formula  case  functional  remark  hafnium–oxygen bond length [Å]  smallest bonded Hf–C distance [Å]  largest bonded Hf–C distance [Å]  d(Hf–O_surf) [Å]  height h above the top non-H atom of the adsorbate-free slab [Å]
α-cristobalite SiO2(101) with 4.9 single silanols per nm²  Hf atom (in C13H17HfO; bonded to O and 10 C, and to O of the surface) of the adsorbed product of the step O-H* + Hf(MeCp)2Me(OMe) → O-Hf(MeCp)2(OMe)* + CH4, coverage 0.61 per nm²  r2SCAN+rVV10  the product may have lower forms  2.04  2.49  2.60  1.99  2.0